First-principles data

| formula | theory | energy of the triplet relative to the quintet [kJ/mol] |
|---|---|---|
| gaseous NiOCl2 | PBE0-D3(BJ)//ωB97X-D3(BJ) | 19.8 |